Simulation summary

With HSE06+D3(BJ), we obtain for Te-site I (I_Te) (site 2 of 2) in ordered InTe0.5Se0.25S0.25 (R3m, rhombohedral) (substituted fraction x = 1/8) a theoretical widest gap near the Fermi level of 0.857 eV and a theoretical gap between filled and empty levels of 0.000 eV.
Calculations on Si-site Ir (Ir_Si) in gamma-nickel(II) orthosilicate (substituted fraction x = 1/4) with hybrid DFT (HSE06) yield a theoretical widest gap near the Fermi level of 1.761 eV, a theoretical gap between filled and empty levels of 1.761 eV, a net spin moment of the cell of 15 μB and a largest spin moment on one atom of 1.726 μB.
With r2SCAN+rVV10, we obtain for Zn-site Au (Au_Zn) (site 3 of 6) in Zn6SeTe5 (Cm, monoclinic) (substituted fraction x = 1/18) a theoretical widest gap near the Fermi level of 1.185 eV and a theoretical gap between filled and empty levels of 0.000 eV.
When undoped MgTiO3 (geikielite, R-3) is measured, the band gap is 3.7 eV. Calculations on Sn substituting for Ti in LiNbO3-type MgTiO3 (R3c) (1 in 8) with HISS yield a theoretical widest gap near the Fermi level of 6.041 eV and a theoretical gap between filled and empty levels of 6.041 eV.
Calculations on Ge substituting for Si in MgInSiN3 (Cc) (1 in 8) with RS-DDH yield a theoretical widest gap near the Fermi level of 3.606 eV and a theoretical gap between filled and empty levels of 3.606 eV.
Experimentally, undoped BaMoO4 (scheelite, I41/a) has an optical gap of 4.47 eV (powder, ball-milled 30 min at 850 rpm, crystallite size 27 nm, UV-Vis absorption). Calculations on Mo-site Ca (Ca_Mo) in barium molybdate (C2/c, monoclinic) (substituted fraction x = 1/4) with DFT-LDA yield a theoretical widest gap near the Fermi level of 2.114 eV and a theoretical gap between filled and empty levels of 0.000 eV.
With DFT (r2SCAN), we obtain for Sc-site Lu (Lu_Sc) in a sheet of scandium triiodide (substituted fraction x = 1/8) a theoretical widest gap near the Fermi level of 2.580 eV and a theoretical gap between filled and empty levels of 2.580 eV.
With evGW@r2SCAN, we obtain for Al-site Ga (Ga_Al) in H6AlO4I (C2/c, monoclinic) (substituted fraction x = 1/4) a theoretical widest gap near the Fermi level of 7.702 eV and a theoretical gap between filled and empty levels of 7.702 eV.
With HISS, we obtain for Cu2MgSiSe3Te (Cm, monoclinic) a theoretical widest gap near the Fermi level of 2.330 eV and a theoretical gap between filled and empty levels of 2.330 eV.
With hybrid DFT (HSE06), we obtain for neutral Na on the Zn site (Na_Zn) (site 2 of 3) in Zn3NaKO4 (Cm, monoclinic) (27-atom supercell) a theoretical widest gap near the Fermi level of 2.452 eV, a theoretical gap between filled and empty levels of 0.505 eV, a net spin moment of the cell of 1 μB and a largest spin moment on one atom of 0.587 μB.
Experimentally, undoped MgSiP2 (chalcopyrite, I-42d) has a band gap of 2.03 eV (298 K, pseudodirect, E perpendicular to c, photoconductivity). With hybrid DFT (HSE06), we obtain for Mg-site Mo (Mo_Mg) in chalcopyrite magnesium silicon phosphide (I-42d, tetragonal) (substituted fraction x = 1/16) a theoretical widest gap near the Fermi level of 1.047 eV and a theoretical gap between filled and empty levels of 1.047 eV.
Calculations on Zr3GeO8 (I-42m, tetragonal) with hybrid DFT (HSE06) yield a theoretical widest gap near the Fermi level of 5.766 eV and a theoretical gap between filled and empty levels of 5.766 eV.